| Formula | Symmetry | measured | Method | Remark | Formation enthalpy [eV atom⁻¹] |
|---|---|---|---|---|---|
| rhombohedral Cr3 Ir1 Zr2 | R$\bar{3}$m | - | HSE06 | - | 0.3 |
| rhombohedral Al6 As5 Ga1 Sb2 | R3m | - | PBEsol | - | -0.3 |
| trigonal ordered Sn$_{0.5}$Ge$_{0.5}$Pb$_{3}$ | P3m1 | - | HSE06 | - | 0.3 |
| tetragonal Ag2 Ca2 F2 Se1 Te1 | P4mm | - | LDA | - | -2.0 |
| monoclinic Se2 Sn1 Sr1 | Cm | - | LDA | doubtful: it includes the strain energy of another functional's geometry | -1.2 |
| orthorhombic Au1 Hf1 Sn1 Zr5 | Pmm2 | - | LDA | doubtful: it includes the strain energy of another functional's geometry | -0.4 |
| tetragonal Co2 Ga3 Ni1 | P4/mmm | - | r2SCAN | - | -0.2 |
| tetragonal Hf1 Mg2 Ta1 | P4/mmm | - | PET-OMat-S (machine-learned potential) | - | 0.3 |
| orthorhombic Cu1 V3 | Cmmm | - | HSE06 | doubtful: it includes the strain energy of another functional's geometry | 0.0 |
| CsRbAu2Cl2F4 | Cm | - | HSE06 | doubtful: it includes the strain energy of another functional's geometry | -1.6 |
| orthorhombic Pb3 S1 Se3 Sn1 | Pmm2 | - | SOGGA11 | - | -0.5 |
| tetragonal Br5 In1 Rb2 | P4/mmm | - | HSE06 | - | -1.5 |
| tetragonal Cu3 Ni1 | I4/mmm | - | LDA | doubtful: it includes the strain energy of another functional's geometry | 0.0 |
| Ru2PdAl3 | Cmmm | - | r²SCAN-L | doubtful: it includes the strain energy of another functional's geometry | -0.8 |
| tetragonal Al1 Cu1 Hg2 Te4 | I$\bar{4}$ | - | HSE06 | doubtful: it includes the strain energy of another functional's geometry | -0.4 |
| orthorhombic Ca1 Ga2 Pd1 Si1 | Imm2 | - | AM05 | doubtful: it includes the strain energy of another functional's geometry | -0.6 |
| monoclinic Ga1 Ge3 In2 La3 Y3 | C2 | - | SCAN+rVV10 | doubtful: it includes the strain energy of another functional's geometry | -0.8 |
| Cd2La2CuAgP4 | Cm | - | r²SCAN+rVV10 | - | -0.8 |
| YBS3 | C2/m | - | r2SCAN | - | -1.4 |
| monoclinic ordered Ga$_{0.75}$Al$_{0.25}$Sb | Pm | - | LAK | doubtful: it includes the strain energy of another functional's geometry | -0.3 |
| tetragonal Al2 As7 Ga2 In3 | I$\bar{4}$m2 | - | PBEsol | - | -0.3 |
| monoclinic ordered Ge$_{0.4}$Si$_{0.6}$ | Cm | - | PBEsol | - | 0.0 |
| rhombohedral C2 Hf1 Zr2 | R$\bar{3}$m | - | HSE06 | doubtful: it includes the strain energy of another functional's geometry | -0.9 |
| BiPO4 | Cmcm | BiPO4 (monoclinic, P21/c): formation enthalpy -1173 kJ/mol | r2SCAN | - | -2.1 |